r2SCAN shifted to the HSE06 gap gives KPuGeO5 (space group C2/c) a refractive index at 589 nm for light polarized almost perpendicular to the bc plane of 2.02, a nb(589 nm) of 2.05 and a refractive index at 4° from [001] at a wavelength of 589 nm of 2.30.
HSE06 gives Zr8O3N2 (space group No. 12) a calculated band-gap energy of 0.00 eV.